First-principles data

## Ga3 K2 Na1 Te6 in C2/m
OFR2 results
electronic density of states near the Fermi level (within about 0.4 eV): 0.313 states/eV per atom

## Hf2 Ni4 Si4 Ti1 in Immm, neutral antisite Si on the Ni sublattice (Si_{Ni}), 33-atom cell, from the pure elements
HSE06 results
remark: doubtful: it includes the strain energy of another functional's geometry
E_form: 1.70 eV

## Ag2 Al6 Ga1 in C2/m
PBEsol results
remark: without LO-TO splitting
highest-frequency Γ mode without LO–TO splitting: 283 cm^-1

## C1 F2 Y2(11-20) surface in P-3m1, 5.4 Å film
HSE03+SOC results
remark: doubtful: it includes the strain energy of another functional's geometry
surface energy per unit area: 1.70 J/m2

## Ge7 Si5 Sn2 in P1, neutral antisite Ge on the Si sublattice (Ge_{Si}) (site 1 of 5), 28-atom cell, from the pure elements
PET-OMat-S (machine-learned potential) results
E_form: -0.06 eV

## ordered GaAs0.8Sb0.2 in I-4m2
DD-r2SCANH+SOC results
calculated largest eigenvalue gap in the neighborhood of the Fermi level: 0.785 eV
calculated gap between the highest occupied and lowest unoccupied levels: 0.785 eV

## As1 La8 Si5 in I-4
r2SCAN results
unit cell dimension a: 9.326 Å
c: 9.321 Å

## Al2 Co1 Ru2(101) surface in I4/mmm, 9.0 Å film
PBEsol+DMFT results
largest local d moment surviving at long times in the paramagnet: 1.671 μ_B
maximum instantaneous local moment of a d shell: 1.934 μ_B
mass enhancement factor: 3.905

## Co1 Fe2 Ni2 Pd3 in R3m, Li atom occupying a Ni lattice site (Li_{Ni}) (next to 3 Fe, 6 Ni and 3 Pd), 25% Li
MGGAC results
electronic density of states near the Fermi level (within about 0.4 eV): 0.820 states/eV per atom
electron spin polarization in an energy window around EF: -62.29 %
total magnetic moment per cell: 19.45 μ_B
maximum local spin moment: 3.132 μ_B

## Mg2 S1 Te4 Zn3(11-20) surface in R3m, 4.3 Å film
HSE06 results
ionization energy: 6.09 eV

## Co1 Fe1 Mn2 in R3m
MACE-MPA-0 (machine-learned potential) results
bulk elastic modulus: 153 GPa

## S1 Zr1(100) surface in P4/nmm, 5.4 Å film
HSE03 results
remark: doubtful: it includes the strain energy of another functional's geometry
surface energy per unit area: 1.38 J/m2

## Au1 Ca3 Pd2 in Cmmm
PBEsol results
lowest ω_opt(Γ) (< 0 if imaginary): 25.67 cm^-1

## Mn4 Si2 Y1 in Cmmm, neutral Y interstitial (Y_{i}), 28-atom cell
HSE06 results
electronic density of states near the Fermi level (within about 0.4 eV): 0.384 states/eV per atom

## Pd2 Se6 Te1 in P-31m, Ni atom occupying a Pd lattice site (Ni_{Pd}), 1 in 6
r2SCAN results
electronic density of states near the Fermi level (within about 0.4 eV): 0.476 states/eV per atom

## Cr1 Ru3(11-20) surface in P-6m2, 4.0 Å film
r2SCAN results
surface energy per unit area: 3.04 J/m2

## Al1 Au1 S2(001) surface in C2/c, 14.6 Å film
r2SCAN results
ionization energy: 5.72 eV

## Br1 Cl3 Ge4 O4 Zn2 in P1
r2SCAN+rVV10 results
volume per atom: 17.7 Å^3/atom

## Ni1 O4 Ta1(100) surface in I4_1md, 9.8 Å film
HSE06 results
electron affinity (EA): 6.89 eV

## Al4 C5 Zr2 in C2/m, Pb atom occupying an Al lattice site (Pb_{Al}) (site 1 of 2), 1 in 12
r2SCAN results
remark: doubtful: two programs disagree under PBEsol
substitutional energy: 4.00 eV

## Co3 Fe2(10-11) surface in R-3m, 6.4 Å film
LDA results
remark: not the ground state
net spin moment: 2.03 μ_B/atom

## In4GaAs5 in I-4, (100) surface, 14.2 Å film
HSE06 results
electron affinity (EA): 3.61 eV

## ordered Hg0.5Zn0.5Te in P1
PBE0-1/3 results
calculated largest eigenvalue gap in the neighborhood of the Fermi level: 1.929 eV
calculated gap between the highest occupied and lowest unoccupied levels: 1.929 eV

## Cu1 In1 S5 Zn3 in P1, Ga atom occupying an In lattice site (Ga_{In}) (site 1 of 2), 1 in 4
HISS results
calculated largest eigenvalue gap in the neighborhood of the Fermi level: 2.965 eV
calculated gap between the highest occupied and lowest unoccupied levels: 2.965 eV